Calculated properties

Task: estimate the WC result for the IrSbP(001) surface [#14] (5.8 Å thick).
Answer: work function 4.71 eV